Simulation summary

With DFT (r2SCAN), we obtain for orthorhombic CaLaIrCu (Amm2, orthorhombic) an absolute value of the nuclear quadrupole coupling constant of lanthanum of 19.2 MHz, a highest nuclear quadrupole resonance frequency of lanthanum of 3.83 MHz, a main component V_zz of the EFG tensor at Cu of -4.58 ×10²¹ V/m², a (V_xx − V_yy)/V_zz at the Cu site of 0.97, an absolute value of the nuclear quadrupole coupling constant of copper of 24.3 MHz and a highest nuclear quadrupole resonance frequency of copper of 14.0 MHz.
With DFT (r2SCAN), we obtain for orthorhombic Sc3MgAl (Cmcm, orthorhombic) an absolute value of the nuclear quadrupole coupling constant of aluminum of 0.639 MHz and a highest nuclear quadrupole resonance frequency of aluminum of 0.190 MHz.
With r2SCAN+rVV10, we obtain for Ba2GeSb4S10 (P42/mbc) an absolute value of the nuclear quadrupole coupling constant of germanium of 8.31 MHz and a highest nuclear quadrupole resonance frequency of germanium of 1.39 MHz.
Calculations on VCrRh (P4/nmm) with DFT (r2SCAN) yield an absolute value of the nuclear quadrupole coupling constant of chromium of 3.02 MHz, a highest nuclear quadrupole resonance frequency of chromium of 1.51 MHz, a main component V_zz of the EFG tensor at Rh of -2.40 ×10²¹ V/m² and a (V_xx − V_yy)/V_zz at the Rh site of 0.00.